At the r2SCAN meta-GGA level, boron at the phosphorus position (site 1 of 2) in hexagonal ZrP (P6$_{3}$/mmc) (sublattice concentration 1/16) shows a lattice constant a of 3.691 angstrom, a lattice parameter c of 12.54 angstrom, an avg. dopant–NN distance (6 neighbors) of 2.466 angstrom and an atomic volume change ΔΩ/Ω$_{0}$ of -1.124 %.

At the PBEsol+DMFT level, strontium at the magnesium position in Ca$_{2}$MgRuO$_{6}$ (C2/m) (sublattice concentration 1/4) shows a max. long-lived d moment (PM state) of 1.717 μ_B and a largest equal-time local magnetic moment of any d shell of 2.248 μ_B.

According to r2SCAN+rVV10, Zn substituting for Mn in SrMn2F6 (C2/m) (1 in 8) (remark: not the ground state) has a total magnetic moment per cell of 35 μ_B and a maximum local spin moment of 4.371 μ_B.

According to evGW@r2SCAN, selenium at the tellurium position (site 2 of 2) in Mg$_{2}$Cd$_{2}$STe$_{3}$ (C2) (sublattice concentration 1/12) has a calculated largest spacing between adjacent energy levels near the Fermi level of 2.666 eV and a calculated occupied-unoccupied gap of 2.666 eV.